Computed values

Al₄AgCu₃Ca₂ (P4̄m2, tetragonal) was studied in r²SCAN, where its first-neighbor distance r(Cu–Al) equals 2.45 Å, its first-neighbor distance r(Ag–Al) equals 2.55 Å and its first-neighbor distance r(Ca–Cu) equals 3.19 Å.
Within r²SCAN, Sr4CaO5 (I4/m) is found to have a mean Bader basin volume V_Bader of Sr of 16.8 Å³, a mean Bader basin volume V_Bader of Ca of 12.5 Å³ and a mean Bader basin volume V_Bader of O of 17.1 Å³.